DFT results

Crystal  Space group  Functional  Average volume per atom [Å³/atom]
NaTl3Cr2O8  P-3m1  r²SCAN  16.4